Computed values

formula  space group  system  theory  remark  result  expt.
tetragonal K2Ca2SbBi  P4mm  -  PBEsol  -  lowest optical phonon at the zone centre (negative if imaginary) 51.76 cm⁻¹; mean electronic relative permittivity 6.686; long-wavelength refractive index (mean over directions) 2.586  -
tetragonal Zn4MgSSe4  I-4m2  -  PBEsol  -  elastic constant C13 52.70 GPa; elastic constant C33 86.30 GPa; elastic constant C44 32.61 GPa; Poisson's ratio (Hill average) 0.325; longitudinal speed of sound in a polycrystal 4.552 km/s; transverse speed of sound in a polycrystal 2.318 km/s  -
orthorhombic CdCu2SiTe4  Fmm2  -  mBJ  -  computed band gap 1.0 eV  -
hexagonal Ir3PuB2  P6/mmm  biaxially strained by +2.4% in the (0001) plane  HSE12s  -  volume 14 Å³ per atom  -
monoclinic C14H10Br2  P2_1/c  -  r²SCAN+D3(BJ)  -  computed band gap 3.6 eV  -
tetragonal Pd2FeTi  I4/mmm  -  HSE06  -  formation energy -0.6 eV per atom  -
monoclinic La8P4Se2S  C2/m  uniaxial strain ε = -1.6% along [010]  HSE06  -  computed band gap 0.0 eV  -
monoclinic CuLiRbP  P2_1/m  -  HSE06  -  computed band gap 1.3 eV  -
Mg4RuAg3  P4/mmm  -  PBEsol+DMFT  -  largest lasting moment of a d shell in the paramagnet 0.266 μB; largest instantaneous moment of a d shell 1.341 μB; mass enhancement of the quasiparticles 1.228  -
C14H4S12  P-1  -1% biaxial strain in the (001) plane  r²SCAN+D3(BJ)  -  longest distance from H to its first shell of neighbours 1.084 Å; strain normal to the (001) plane 0.741 %  -
tetragonal SrGeS2  P4/mmm  -  r2SCAN  -  formation energy -1.2 eV per atom  -
trigonal Sr2CN2H2  P-3m1  -  PBEsol  -  volume 17 Å³ per atom  -
LiVPtZn  F-43m  on the lattice of LiNbPtZn  HSE06  -  Poisson's ratio (Hill average) 0.276; longitudinal speed of sound in a polycrystal 4.323 km/s; transverse speed of sound in a polycrystal 2.406 km/s; elastic Debye temperature 327.4 K  -
monoclinic Ni2Ir4W5Mo  Cm  biaxially strained by -1.2% in the (001) plane  r2SCAN  -  longest distance from Ni to its first shell of neighbours 2.802 Å; strain normal to the (001) plane 1.366 %  -
Pu2O3  P-3m1  +2.4% uniaxial strain along [11-20]  r²SCAN+SOC  doubtful  computed band gap 0.0 eV  -
Si2GeSn  Pmm2  +3% biaxial strain in the (001) plane  PBEsol  -  lowest optical phonon at the zone centre (negative if imaginary) 75.67 cm⁻¹  -
C5FeS5  C2/c  -  r2SCAN  -  hole mass (harmonic mean over directions) 2.042 m_e  -
monoclinic Cd4Pb2Se3Te3  Cm  P = 3 GPa  r²SCAN-L  -  computed band gap 1.1 eV  -
orthorhombic Ti5Ru6W  Cmmm  -  r2SCAN  -  density of states within about 0.4 eV of the Fermi level 0.675 states/eV per atom  -
tetragonal NiFeNd2O6  P4/mmm  -  PBEsol  -  density of states within about 0.2 eV of the Fermi level 1.851 states/eV per atom; spin polarisation near the Fermi level 65.51 %; largest spin moment on one atom 2.938 μB  -
tetragonal HfGeO4  I-4m2  -  GW (G₀W₀@PBE)  -  computed smallest direct gap 5.393 eV  -
trigonal PbBaTeO6  P312  -  r2SCAN  -  bulk modulus 85 GPa  -
Hf3Zr2N4  C2/m  +2.4% biaxial strain in the (001) plane  WC  -  density of states within about 0.2 eV of the Fermi level 0.427 states/eV per atom  -
tetragonal As3Cl14Br  I4/m  -  MACE-MPA-0+D3(BJ) (machine-learned potential)  -  volume 29 Å³ per atom  -
cubic Cu2YAl  Fm-3m  -  PBEsol  -  volume 16 Å³ per atom  -
tetragonal Ni6FeZr  P4/mmm  -  MACE-MPA-0 (machine-learned potential)  -  elastic constant C44 112.3 GPa; Poisson's ratio (Hill average) 0.308; longitudinal speed of sound in a polycrystal 6.011 km/s; transverse speed of sound in a polycrystal 3.169 km/s; elastic Debye temperature 456.9 K  -
Pb2MgSe3  Immm  -  r2SCAN  -  electron effective mass 0.22 electron masses  -
rhombohedral MgSn2Pb2S5  R3m  -  PBEsol  -  computed band gap 0.0 eV  -
CrNi6Sn  P4/mmm  +2% uniaxial strain along [001], other dimensions held  PBEsol+DMFT  -  largest lasting moment of a d shell in the paramagnet 2.291 μB; largest instantaneous moment of a d shell 2.936 μB  -
Al2Te3  I41md  -  HSE06  -  computed smallest direct gap 2.613 eV  Al2Te3 (hexagonal, P63mc): band gap = 2.3 eV
rhombohedral SnCaC2O6  R-3  biaxially strained by +3% in the (0001) plane  SevenNet-l3i5 (machine-learned potential)  -  volume 14 Å³ per atom  -
rhombohedral BiHfCa2O6  R3  uniaxial strain ε = +1% along [1-100]  MACE-MPA-0 (machine-learned potential)  -  volume 14 Å³ per atom  -